Calculated properties

formula & space group & case & functional & remark & result \\
\hline
ordered Mg$_{0.5}$Hg$_{0.5}$O & R$\bar{3}$m, #166 & under uniaxial strain of +1.2% in the [0001] direction & SevenNet-0 (machine-learned potential) & - & volume 14.0 Å³ per atom \\
MgCdZn$_5$S$_7$ & R3m, #160 & - & MACE-MPA-0 (machine-learned potential) & - & Hill shear modulus 24.75 GPa; polycrystalline Young's modulus (Hill) 65.79 GPa; elastic constant C$_{11}$ 104.8 GPa; elastic constant C$_{12}$ 45.41 GPa; elastic constant C$_{13}$ 38.76 GPa; elastic constant C$_{33}$ 121.9 GPa \\
BaTaO$_3$ & Pm$\bar{3}$m, #221 & - & HSE & - & volume 13.6 Å³ per atom \\
cubic Mn$_2$FeGa & - & -3% (001) biaxial strain, out-of-plane dimension fixed & HSE & doubtful & elastic strain energy 14.84 meV/atom; avg. in-plane stress (+ = tension) -5.536 GPa \\
ordered Mg$_{0.25}$Hg$_{0.25}$Zn$_{0.5}$Se & I$\bar{4}$2m, #121 & - & PET-OMat-S+D3(BJ) (machine-learned potential) & - & formation energy from the elements -0.66 eV per atom \\
HgIn$_4$As$_4$Se & R3m, #160 & - & HSE & - & computed energy gap 0.27 eV \\
ordered In$_{0.5}$Al$_{0.5}$Sb & P$\bar{4}$m2, #115 & under biaxial strain of +2% in the (001) plane & r²SCAN & - & a 4.589 Å; lattice constant c 6.237 Å; theoretical density 4.872 g/cm^3; mean nearest-neighbour distance 2.746 Å; smallest first-neighbour distance of aluminum 2.716 Å; longest center-to-vertex distance in the Al coordination polyhedron 2.716 Å \\
KLi$_2$P & R3m, #160 & - & BLYP & - & computed energy gap 0.54 eV \\
SrLi2Al3 & P6/mmm & - & LAK & - & volume 20.3 Å³ per atom \\
Ca2CdZn3Se6 & P3m1 & - & GGA-PBEsol & - & reciprocal of the direction-averaged inverse hole effective mass 0.470 m_e \\
HfAuCd2 & F-43m & - & vdW-DF3-opt2 & - & elastic constant C$_{44}$ 60.32 GPa; Poisson's ratio (Hill) 0.387 \\
BaIn2TeSe3 & C2 & -3% biaxial strain in the (100) plane & HSE & - & computed smallest direct gap 2.510 eV \\
ordered Ba$_{0.5}$Sr$_{0.5}$Te & P4/mmm, #123 & under uniaxial strain of +1% in the [001] direction & GGA-PBEsol & - & elastic strain energy 0.885 meV/atom; axial stress under uniaxial loading (tensile positive) 0.752 GPa \\
TiNiAl$_2$ & Cmcm, #63 & - & HISS & doubtful: the average over energy may be far from the value at the Fermi level itself, and can even change the other way & average DOS within approximately ±0.2 eV of the Fermi level 0.332 states/eV per atom \\
Ga$_4$AlN$_3$As$_2$ & Imm2, #44 & - & r²SCAN & - & formation energy from the elements -0.49 eV per atom \\
anatase TiO$_2$ & - & strained +4.5% in shear between [001] and [100] & r²SCAN+D3(BJ)-ATM & - & elastic strain energy 3.600 meV/atom; tangential stress 2.267 GPa \\